First-principles data

At the r2SCAN on r2SCAN+rVV10 geometries level, reacted SiH3Cl (split into SiH3 (on N and Ti) and Cl (on Ti)) on clean TiN(100) surface (coverage 0.86 × 10¹⁴ cm⁻²) (remark: other products may be lower) shows a work function (WF) of the surface with the adsorbed species of 3.43 eV. At the r2SCAN on r2SCAN+rVV10 geometries level, intact adsorbed W(NtBu)2(NMe2)2 on pristine ruthenium (0001) substrate (coverage 0.63 × 10¹⁴ cm⁻²) (remark: partly dissociated, with a bond stretched by over 18%; at best metastable, as a reacted form is lower) shows a work function (WF) of the surface with the adsorbed species of 3.44 eV. According to r2SCAN on r2SCAN+rVV10 geometries, reacted Cl2 (split into 2 × Cl (on Cu)) on pristine copper (100) substrate (coverage 0.99 × 10¹⁴ cm⁻²) (remark: other products may be lower) has a work function (WF) of the surface with the adsorbed species of 4.72 eV. At the r2SCAN on r2SCAN+rVV10 geometries level, the adsorbed product of the step NH2* → NH* + H* (earlier: NH2 is adsorbed alone) on pristine iridium (111) substrate (coverage 0.98 × 10¹⁴ cm⁻²) (remark: the product may have lower forms) shows a work function (WF) of the surface with the adsorbed species of 5.08 eV. At the r2SCAN on r2SCAN+rVV10 geometries level, reacted SiBr4 (split into BrSi (on Co) and 3 × Br (on Co)) on bare Co(0001) (coverage 1.19 per nm²) (remark: other products may be lower) shows a work function (WF) of the surface with the adsorbed species of 4.85 eV. According to r2SCAN on r2SCAN+rVV10 geometries, reacted ZnMe2 (split into CH3Zn (on Mo) and CH3 (on Mo)) on pristine molybdenum (110) substrate (coverage 0.89 × 10¹⁴ cm⁻²) (remark: other products may be lower) has a work function (WF) of the surface with the adsorbed species of 4.56 eV. At the r2SCAN on r2SCAN+rVV10 geometries level, reacted RuO4 (split into O3Ru (on Co and Si) and O (on Co and Si)) on adsorbate-free CoSi2(111) cut to expose an intact Si-Co-Si sandwich layer (coverage 0.91 × 10¹⁴ cm⁻²) (remark: other products may be lower) shows a work function (WF) of the surface with the adsorbed species of 5.64 eV. At the r2SCAN on r2SCAN+rVV10 geometries level, intact adsorbed MoF6 on bare Al(111) (coverage 0.91 per nm²) (remark: at best metastable, as a reacted form is lower) shows a work function (WF) of the surface with the adsorbed species of 5.51 eV.